r2SCAN predicts that the Nb₃B₂ (201) surface (P4/mbm) has a surface energy per unit area of 3.0 J/m2.
r²SCAN+rVV10 predicts that the HfTe₄Cl₆ (101̄) surface (P1̄) has a surface energy per unit area of 0.2 J/m2.
r2SCAN gives the SrAg₂Bi₂ (102) surface (P4/nmm) a surface energy per unit area of 0.5 J/m2.
r2SCAN gives the LiCo₆Ge₆ (101̄1) surface (P6/mmm) a surface energy per unit area of 1.5 J/m2.
r2SCAN predicts that the BaLaMgRuO₆ (001) surface (Cm) (remark: may be polar) has a surface energy per unit area of 1.3 J/m2.
r2SCAN gives the Hf₂NiGa₃ (112̄3) surface (R3̄m) a surface energy per unit area of 1.7 J/m2.
r2SCAN gives the NaHg₇ (100) surface (Fm3̄m) a surface energy per unit area of 0.3 J/m2.
r2SCAN predicts that the Ho₂MgGeO₆ (010) surface (P2₁/c) has a surface energy per unit area of 1.5 J/m2.
LDA gives the Mo₅Cr₁₁ (102̄) surface (Pm) (spin polarisation off) a surface energy per unit area of 3.5 J/m2.
r2SCAN gives the YAgSb₂ (102) surface (P4/nmm) a surface energy per unit area of 0.7 J/m2.
r²SCAN+rVV10 gives the (10-11) surface of Rb3TeSe2 (P-62m) a surface energy per unit area of 0.3 J/m2.
r2SCAN predicts that the tetragonal tungsten bronze Ba₃Nb₅O₁₅ (111) surface has a surface energy per unit area of 1.1 J/m2.